Simulation summary

Formula	Symmetry	System	Theory	Remark	Energy of formation [eV]
SrMg2Au	Cmcm	neutral Mg vacancy, Mg-rich	DFT-r2SCAN	-	1.19
Ti₅CN₄	R3̄m, no. 166	neutral missing Ti atom, 3a site (0, 0, 0), Ti-rich conditions	DFT-r2SCAN	-	3.14
VPd₃ intermetallic	Pm3̄m, no. 221	neutral missing vanadium atom, V-rich growth conditions	DFT-r2SCAN	-	1.56
chalcopyrite SnMgP₂	-	neutral missing Sn atom, Sn-rich growth conditions	DFT-r2SCAN	ends as P on Sn's site beside a vacancy of P	2.24
HfS2	P63/mmc	neutral S vacancy, S-rich	r2SCAN+rVV10	Another defect let the crystal relax to a form that is 11 meV per atom lower, so the crystal is unstable at 0 K, and these numbers are for the undistorted form	3.99
indium monoarsenide	-	neutral missing As atom, As-rich growth conditions	r2SCAN+rVV10	-	2.66
NbOBr2	C2	neutral O vacancy, O-rich	r2SCAN+rVV10	-	5.39
C₂₀H₁₂CuN₂O₄	C2/c, no. 15	neutral missing H atom, Wyckoff site 8f, x = 0.16, y = 0.19, z = 0.4, H-rich chemical potential	r2SCAN+rVV10	-	2.52
1T-zirconium(IV) selenide	P3̄m1, no. 164	neutral missing Se atom, Se-rich growth conditions	r2SCAN+rVV10	-	3.07
Sr4RhO6	R-3c	neutral O vacancy, O-rich	DFT-r2SCAN	-	3.47
Mn3Co20B6	Fm-3m	neutral Mn vacancy, site 4a at 0 0 0, Mn-rich	DFT-r2SCAN	-	1.47
YPd2Ga	Pnma	neutral Y vacancy, Y-rich	DFT-r2SCAN	-	3.56